DFT results

tetragonal CdMnNi2 (space group I4/mmm) by PBEsol+DMFT -> calculated energy band gap 0.00 eV
monoclinic C6H10S2 (space group P21/c), (001)-plane biaxial strain: +1.5% by HISS -> calculated energy band gap 5.38 eV
rhombohedral H6NiPb (space group R-3m), (10-10)-plane biaxial strain: -2.4% by TPSSh -> calculated energy band gap 2.91 eV
monoclinic Ba2OS (space group Cc) by DFT (LDA) -> calculated energy band gap 2.40 eV
monoclinic Au2CuIn2 (space group C2/m) by vdW-DF-cx+SOC -> calculated energy band gap 0.00 eV
rhombohedral Al2Co3Se6 (space group R3), up-up-down magnetic order by DFT-r2SCAN -> calculated energy band gap 0.91 eV
Ca2AgGe2 (space group C2/m), on the lattice of Ca2CuGe2 by DFT-PBEsol -> calculated energy band gap 0.00 eV
monoclinic C7H9N (space group C2/c), 1.5 GPa by B1WC -> calculated energy band gap 4.68 eV